Computed values

LaPt2Si2(110) slab (P4/nmm, #129), t_film = 8.5 Å by r²SCAN+SOC -> work function Φ 4.00 eV
hafnium ditelluride (P-3m1, #164), 2D sheet, 4 ML by PBE+D3(BJ) -> work function Φ 4.75 eV
B20 iron monosilicide(001) slab, t_film = 4.4 Å by DFT (PBEsol) (remark: doubtful) -> work function Φ 4.73 eV
tungsten disilicide, slab model of the (001) surface, slab thickness of about 12 Å by DFT (PBEsol) -> work function Φ 4.52 eV